* heavily doped ZnSe (F-43m) with 3.12% substitution of Zn by In ([In] = 6.9×10²⁰ cm⁻³), non-SOC calculation, ordered array of neutral impurities, host at its undoped r2SCAN lattice constants: r²SCAN (remark: not checked against measurements; its carriers are neither clearly free nor bound) mean energy of the majority-spin In s level in the conduction band (above the valence band edge) 2.31 eV, bottom of the majority-spin In s level in the conduction band (above the valence band edge) 2.11 eV, top of the majority-spin In s level in the conduction band (above the valence band edge) 2.38 eV, filling of the majority-spin In s level in the conduction band 82 %, share on In of the majority-spin In s level in the conduction band 39 %